Computed values

compound; system; functional; remark; E_vac − E_F [eV]; ΔWF vs. unmodified surface [eV]
initially bare Ru(10-10), after adsorbing 4.4 Cl per nm²; 0.92 nm² cell; rev-vdW-DF2//r²SCAN+rVV10; "its electronic state is in doubt; r2SCAN+rVV10 missed its lab check on level shifts; r2SCAN+rVV10's magnetism here may be an artefact"; 5.51; 0.50